Compound  Symmetry  Method  Volume per atom [Å³ per atom]
monoclinic CdCu$_2$SiSTe$_2$Se  Cm, no. 8  AM05  24.2